Q: What does GFN1-xTB (tight binding) give for Ag₂I₄Te (space group I4/m, tetragonal) (under biaxial strain of +1.6% in the (100) plane)?
A: The lowest optical phonon at the zone centre (negative if imaginary) is 37.03 cm⁻¹.

Task: estimate the r2SCAN result for LiNaS₂ (space group P6̄m2, hexagonal).
Answer: volume 20.3 Å³/atom

Task: estimate the HSE06 result for AuTa₄ (space group Fmmm, orthorhombic) (under biaxial strain of -1% in the (010) plane).
Answer: volume 17.7 Å³/atom

Q: What does SCAN give for AgIr₂Zn₃ (space group Cmmm, orthorhombic)?
A: The density of states within about 0.2 eV of the Fermi level is 0.213 states/eV per atom.

Task: estimate the PET-OMat-S (machine-learned potential) result for Al₄LaY₅ (space group P4/mmm, tetragonal).
Answer: volume 25.8 Å³/atom

Q: What does r2SCAN give for C₂Mo₄PSi (space group P6̄m2, hexagonal)?
A: The density of states within about 0.2 eV of the Fermi level is 0.606 states/eV per atom.

Q: What does PBEsol give for AcAgOS (space group P4/nmm, tetragonal)?
A: The volume is 19.2 Å³/atom.

Task: estimate the LDA result for Cl₂LiRb (space group P4/nmm, tetragonal).
Answer: formation energy -2.07 eV/atom

Q: What does r2SCAN give for MgAuZn (space group Imma)?
A: The density is 9.220 g/cm³, the mean distance to the nearest neighbour is 2.739 Å, the lattice constant a is 5.099 Å, the lattice constant b is 5.490 Å, the lattice constant c is 7.377 Å and the mean distance from the Au site to its 12 nearest neighbours is 2.861 Å.

Task: estimate the PET-OMAD-S (machine-learned potential) result for PbSiSn₈ (space group I4̄, tetragonal).
Answer: lowest optical phonon at the zone centre (negative if imaginary) 40.66 cm⁻¹

Task: estimate the r2SCAN+D3(BJ)-ATM result for CuScSe₂ (space group Pnma, orthorhombic).
Answer: mean electron effective mass 0.79 m_e

Task: estimate the r2SCAN result for K₂Na₂O₄Pb (space group C2/m, monoclinic).
Answer: volume 16.9 Å³/atom

Task: estimate the r2SCAN+rVV10 result for Ag₇Co (space group Fmmm, orthorhombic).
Answer: net magnetic moment 0.00 μB/atom

Q: What does PET-MAD-S 1.6 (machine-learned potential) give for Mg2Cu3Sb (space group P-3m1)?
A: The volume is 15.9 Å³/atom.

Q: What does PBEsol+D3(BJ) give for Br₆CsSbSn (space group P312, trigonal) (remark: doubtful: it includes the strain energy of another functional's geometry)?
A: The formation energy is -1.16 eV/atom.

Task: estimate the r2SCAN+rVV10 result for FeHfInIr (space group F4̄3m, cubic).
Answer: calculated band gap 0.00 eV